Simulation summary

According to r²SCAN+rVV10, Ba$_{2}$Bi$_{3}$Sb$_{2}$ (space group C2/m) has a width of the energy range where the principal components of Re ε differ in sign of 0.00 eV and an average interband contribution to Im(ε) in the 800–2500 nm range of 27.
At the r²SCAN+rVV10 level, Y$_{3}$Se$_{2}$S$_{2}$ (space group C2/m) shows a width of the energy range where the principal components of Re ε differ in sign of 0.12 eV and an average interband contribution to Im(ε) in the 800–2500 nm range of 3.2.
According to r²SCAN, Rh$_{2}$PdSb (space group I4/mmm) has a width of the energy range where the principal components of Re ε differ in sign of 0.00 eV and an average interband contribution to Im(ε) in the 800–2500 nm range of 36.
At the r²SCAN+rVV10 level, NiGeTe$_{4}$ (space group P2/m) shows a width of the energy range where the principal components of Re ε differ in sign of 0.00 eV and an average interband contribution to Im(ε) in the 800–2500 nm range of 36.
According to r²SCAN+rVV10, NiBi$_{4}$ (space group P4/nbm) has a width of the energy range where the principal components of Re ε differ in sign of 0.00 eV and an average interband contribution to Im(ε) in the 800–2500 nm range of 55.
At the r²SCAN level, Sr$_{6}$Zn$_{5}$In (space group Cmmm) shows a width of the energy range where the principal components of Re ε differ in sign of 0.00 eV and an average interband contribution to Im(ε) in the 800–2500 nm range of 28.
At the r²SCAN level, Zr$_{2}$CuN (space group Cmcm) shows a width of the energy range where the principal components of Re ε differ in sign of 0.00 eV and an average interband contribution to Im(ε) in the 800–2500 nm range of 33.
At the r²SCAN level, Mg$_{3}$AgSn$_{2}$ (space group P4/mmm) shows a width of the energy range where the principal components of Re ε differ in sign of 0.00 eV and an average interband contribution to Im(ε) in the 800–2500 nm range of 34.
According to r²SCAN, Pd$_{6}$PtAg (space group P4/mmm) has a width of the energy range where the principal components of Re ε differ in sign of 0.00 eV and an average interband contribution to Im(ε) in the 800–2500 nm range of 58.
According to r²SCAN, CaPtAl$_{4}$ (space group Cmcm) has a width of the energy range where the principal components of Re ε differ in sign of 0.00 eV and an average interband contribution to Im(ε) in the 800–2500 nm range of 39.
At the r²SCAN level, CaCo$_{2}$As$_{2}$ (space group I4/mmm) shows a width of the energy range where the principal components of Re ε differ in sign of 0.00 eV and an average interband contribution to Im(ε) in the 800–2500 nm range of 19.
According to r²SCAN, Sc$_{4}$Mg$_{3}$Rh (space group P4/mmm) has a width of the energy range where the principal components of Re ε differ in sign of 0.00 eV and an average interband contribution to Im(ε) in the 800–2500 nm range of 29.